Calculated properties

formula	symmetry	method	calculated E_g [eV]
TiScSe₃	C2/m	HSE06	1.07
Ca₃Cu₂NiP₄O₁₆	P2₁	r2SCAN+U	1.32